{"formula": "isolated slab with 4 metal-atom layers built from bulk ferroelectric Pca21 HfO2 in the (001) orientation", "case": "polar axis c, with 1 × (OH⁻ added on the positive face and H⁺ added on the negative face) per 26 Å² cell", "xc": "HSE06 on r2SCAN+rVV10 geometries", "remark": "not checked against measurements; sensitive to the arrangement of H", "vacuum level step across the film (positive-polarization side minus negative-polarization side) [eV]": 0.00}